{"formula": "Au₃BaGe", "sg": "C2/m", "xc": "HSE06", "N(E) within ~0.4 eV of E_F [states/eV per atom]": 0.347}
{"formula": "HfGaAl2", "sg": "I4/mmm", "case": "Cd substituting for Al, 1 in 18", "xc": "GGA-PBEsol", "substitution energy [eV]": 0.9}
{"formula": "Ba₄Bi₂O", "sg": "P2₁/m", "xc": "r²SCAN", "lattice parameter a [Å]": 7.428, "unit-cell parameter b [Å]": 7.740, "c [Å]": 10.46}
{"formula": "CSc₂", "sg": "P3̄m1", "case": "B at the C position (B(C)), site fraction 1/9", "xc": "LDA", "remark": "doubtful: it includes the strain energy of another functional's geometry", "substitution energy [eV]": 1.5}